Calculated properties

hafnium zirconate (space group Pc, No. 7), Au(Hf), polar orthorhombic phase, Hf and Zr in alternate (001) planes, charge -2, spin 1/2, about C1 symmetry, nucleus: Zr with 7 O at 2.05 to 2.23 Å, 3.44 Å from the atom with the most spin
functional: DD-PBE0 on HSE06 geometries
remark: hardly checked against measurements for such a metal; the isotropic part lacks core polarization
axial ⁹¹Zr hyperfine coupling b (A∥ = a + 2b): -0.26 MHz

gaseous AlCl2(iPr-amd), name: dichloro(N,N'-diisopropylacetamidinato)aluminium
functional: PBE0-D3(BJ)//ωB97X-D3(BJ)
remark: not checked against measurements; the ion is at best metastable
anion vertical detachment energy: 1.21 eV

bond scission of adsorbed SiH2Br2 that gives SiH2Br* and Br* on molybdenum (111)
functional: r2SCAN+rVV10//rev-vdW-DF2
remark: the same calculation in rev-vdW-DF2 missed its lab check; it probably has a faster way to split; the saddle is mainly another motion than the bond's breaking; further bonds break past the saddle
activation barrier from the adsorbed reactant: 0.03 eV
energy of the transition state relative to the gas-phase reactant: -0.99 eV

gallium monoarsenide, (S(As) + H(i)) complex, charge 0, C3v symmetry, local vibrational mode: the 2nd highest of 4, a bend or wag of H across its bond to Ga, 2-fold degenerate
functional: PBEsol at r2SCAN's lattice
harmonic wavenumber (64-site cell, one k-point): 741 cm-1